First-principles data

With GGA-PBEsol, we obtain for K3Au2Br (space group P4/mmm) a Voigt–Reuss–Hill shear modulus of 10.51 GPa, an E_Hill of 26.44 GPa, an elastic modulus C11 of 32.90 GPa, an elastic modulus C12 of 10.07 GPa and an elastic modulus C13 of 11.57 GPa.

Calculations on orthorhombic RbTlGeCl₅Br (space group Imm2) with HSE yield a V/N of 29.3 Å³ per atom.

With HSE06+BSE, we obtain for AgNO3 (space group R-3c) an Eb^exc of the direct-exciton ground state of 1.945 eV and an excitation energy of the lowest-lying bright excitonic state of 3.083 eV.

With PET-OMat-S (machine-learned potential), we obtain for tetragonal Y₄FeRuNi₂ (space group I4/mmm) (-2.25% biaxial strain in the (110) plane, other dimensions held) a lowest zone-center optical phonon frequency (negative if imaginary) of 85.80 cm⁻¹.

With GGA-PBEsol, we obtain for tetragonal ErTeF (space group P4/nmm) a V/N of 19.9 Å³ per atom.

Calculations on Sc6Sn2C (space group P-3m1) with r²SCAN yield a mean density of states in a window of roughly ±0.2 eV centred on EF of 1.210 states/eV per atom.

Calculations on monoclinic Hf₂TaSe₄Te₂ (space group C2/m) with rVV10 yield a V/N of 26.9 Å³ per atom.

Calculations on hexagonal LiBeAs (space group P6₃/mmc) with GGA-PBEsol yield an E_form of -0.02 eV atom⁻¹.

Calculations on trigonal ScIn₅N₆ (space group P3m1) with GGA-PBEsol (remark: without LO-TO splitting) yield a highest-frequency Γ mode without LO–TO splitting of 626 cm⁻¹.

With LDA, we obtain for rhombohedral RbYIn₂F₆ (space group R3) (at 6 GPa) a V/N of 15.7 Å³ per atom.

With PBEsol+U, we obtain for MnSiO3 (space group R-3) (+0.8% biaxial strain in the (0001) plane) a theoretical band gap of 3.79 eV.

With rVV10, we obtain for monoclinic PdGa₂S₄ (space group C2/m) (on the lattice of FeGa2S4) (remark: without LO-TO splitting) a highest-frequency Γ mode without LO–TO splitting of 404 cm⁻¹.

Calculations on tetragonal Ca₃AgMg₂ (space group P4/mmm) with MACE-MPA-0 (machine-learned potential) yield an elastic modulus C44 of 22.89 GPa, an isotropic Poisson ratio (VRH) of 0.259, a longitudinal sound velocity vl (polycrystalline) of 4.196 km/s, an aggregate shear-wave velocity VS of 2.393 km/s and an elastic-constant Debye temperature TD of 256.7 K.

With GGA-PBEsol, we obtain for ferroelectric LiTaO3 (space group R3c) (+3% uniaxial strain along [0001], other dimensions held) (remark: without LO-TO splitting) a highest-frequency Γ mode without LO–TO splitting of 886 cm⁻¹.

Calculations on cubic Cu₃TaTe₄ (space group P-43m) with GGA-PBEsol yield a lowest zone-center optical phonon frequency (negative if imaginary) of 62.45 cm⁻¹, an orientation-averaged phonon thermal conductivity at 300 K of 4.770 W/(m·K) and an orientation-averaged phonon thermal conductivity at 300 K for isotopically pure material of 4.834 W/(m·K).

With PET-OMAD-S (machine-learned potential), we obtain for cubic In₄Te₃N (space group Pm-3m) a Voigt–Reuss–Hill shear modulus of 22.83 GPa, an E_Hill of 59.68 GPa, a highest Γ-point phonon frequency of the simulation cell of 159.5 cm⁻¹, an isotropic Poisson ratio (VRH) of 0.307, a longitudinal sound velocity vl (polycrystalline) of 3.454 km/s and an aggregate shear-wave velocity VS of 1.822 km/s.

With MGGAC, we obtain for trigonal Y₂InAlN₄ (space group P3m1) a mh* (harmonic average over directions) of 0.529 m_e.

Calculations on Y2H2SOSe2 (space group Pm) with r²SCAN yield an electron effective mass of 1.32 m_e.

Calculations on trigonal CsLiZnO₂ (space group P3m1) with MACE-MPA-0 (machine-learned potential) yield a lowest zone-center optical phonon frequency (negative if imaginary) of 59.63 cm⁻¹.

With MACE-MPA-0 (machine-learned potential), we obtain for Y2Pt2Sn (space group Immm) a bulk modulus of 104 GPa.

With GGA-PBEsol, we obtain for trigonal LiTlTiF₆ (space group P312) an E_form of -3.00 eV atom⁻¹.

Calculations on cubic Ba₄Po₃S (space group Pm-3m) with r2SCAN+D3(BJ)-ATM yield an electron effective mass of 0.37 m_e.

Calculations on monoclinic Mg₂HfTaN₄ (space group P2/m) with r²SCAN yield an average Hf-site bond length (6 nearest neighbors) of 2.197 Å.

With GGA-PBEsol, we obtain for orthorhombic Sc₂AgGa₃ (space group Pmm2) a lowest zone-center optical phonon frequency (negative if imaginary) of 79.42 cm⁻¹.